Simulation summary

Within DFT-r2SCAN, lithium incorporated on the titanium sublattice (Li_Ti) in tetragonal TiPbO3 (P4mm, No. 99) (remark: this charge state isn't settled) is found to have a distance from the Li atom to its nearest neighbour, O (charge -2) of 2.00 Å and a displacement of the Li atom from the lattice site (charge -2) of 0.10 Å.